First-principles data

Crystal & Space group & Method & Result \\
\hline
Ba2Sc2O5 & C2/m & r2SCAN meta-GGA & average electron effective mass 0.95 m₀ \\
Ba$_{4}$Zr$_{3}$O$_{10}$ & I4/mmm, tetragonal & rigid-ion Morse (force field) & bulk elastic modulus 142 GPa \\